DFT results

Formula; Symmetry; System; Method; Remark; Result
Ruddlesden-Popper Ba2ZrO4; -; palladium atom occupying a zirconium lattice site, 1 in 5; r²SCAN+rVV10; -; energy of substitution 9.21 eV
TlBiSSe; R3m, #160; lead atom occupying a thallium lattice site, 1 in 7; PET-OMAD-S (machine-learned potential); -; energy of substitution 0.06 eV
ThSiSe; I4/mmm, #139; nickel atom occupying a silicon lattice site, 1 in 10; r²SCAN; doubtful; electronic DOS in a window of about ±0.4 eV centered on the Fermi energy 0.265 states/eV per atom
GaAl4As2Sb3; I-4m2, #119; cadmium atom occupying a gallium lattice site, 1 in 5; HSE06; -; energy of substitution 1.02 eV